Compound; Space group; Theory; Remark; Alloy formation enthalpy from the I4/mmm parent compounds Ba₂MgS₂Br₂ and Sr₂MgS₂Br₂ [meV per atom]
BaSr3Mg2S4Br4; Amm2; AM05; doubtful: it includes the strain energy of another functional's geometry; 2.129